{"formula": "reaction Rh(acac)3* → Rh(CH3C(O)CHC(CH2)O)(acac)2* + H* on Rh(111) precovered with 3.8 CO per nm²", "case": "1.57 nm² cell, acac: acetylacetonate", "xc": "rev-vdW-DF2", "remark": "the barrier may be too high, as the path starts above the reactants' lowest state", "transition-state C–H bond length for the bond being broken [Å]": 1.44, "transition-state imaginary-mode wavenumber with immobile slab atoms, sign dropped [cm⁻¹]": 723, "net Bader charge of the adsorbate at the transition state [e]": -0.05, "ΔE_ZPE‡ for the forward reaction [eV]": -0.15}